Simulation summary

Q: What does HSE06 give for an O vacancy near the interface of amorphous Hf0.5Zr0.5O2 on amorphous SiO2 (5.6 Å into the amorphous Hf0.5Zr0.5O2 from interface 1, at a site bonded to 3 Zr) (remark: one site in one model)?
A: The net spin moment (charge state +1) is 1 μB, the shortest distance across the vacancy, Zr-Zr (charge state +1) is 3.01 Å and the largest Hirshfeld spin of one atom, on Zr (charge state +1) is 0.39 μB.